Simulation summary

Calculations on monoclinic MoNi [P2$_1$/m, monoclinic] with LDA yield a heat of formation of -0.07 eV/atom. With PBEsol, we obtain for tetragonal Mn$_3$SnAs [P-4m2, tetragonal] a heat of formation of 0.27 eV/atom. Calculations on trigonal Ba$_2$SrZn$_2$ [P-3m1, trigonal] with MACE-MPA-0 (machine-learned potential) yield a heat of formation of -0.10 eV/atom. With r²SCAN, we obtain for rhombohedral K$_2$AuH [R-3m, rhombohedral] a heat of formation of -0.25 eV/atom. Calculations on NiCu3 [Cmmm] with RPA@r²SCAN yield a heat of formation of 0.00 eV/atom. With PBEsol, we obtain for cubic Y$_3$InO [Pm-3m, cubic] a heat of formation of -1.54 eV/atom. With r²SCAN, we obtain for monoclinic ordered Sc$_{0.4}$In$_{0.4}$Ga$_{0.2}$N [C2/m, monoclinic] a heat of formation of -0.83 eV/atom. With PBEsol, we obtain for rhombohedral ordered Sn$_{0.25}$Ge$_{0.125}$Si$_{0.625}$ [R3m, rhombohedral] a heat of formation of 0.13 eV/atom.